Calculated properties

crystal & symmetry & method & remark & excess enthalpy over a mechanical mixture of Fm-3m AgCl and Fm-3m AgI [meV per atom] \\
\hline
ordered AgI0.5Cl0.5 & P4/mmm & GFN1-xTB (tight binding) & doubtful: the cell and its end members may not have kept one structure & -19.76 \\
ordered AgI0.75Cl0.25 & Pm-3m & HSE06 & doubtful: it includes the strain energy of another functional's geometry & 15.21 \\
Ag4ICl3 & Pm-3m & RPA@r²SCAN & - & 31.89 \\